Computed values

compound	system	functional	remark	layer-resolved ECoN averaged over both slab faces, cation layer 1 from the surface	layer-resolved ECoN averaged over both slab faces, cation layer 2 from the surface	layer-resolved ECoN averaged over both slab faces, cation layer 3 from the surface
antipolar o-ZrO<sub>2</sub> (100) film (Pbca, freestanding, 6 cation layers thick)	indexed on a 10.1 × 5.3 × 5.1 Å cell, with 2 × (O replaced by 2 F) on each face per 27 Å² cell	r2SCAN+rVV10	not checked against measurements	6.6	6.5	6.8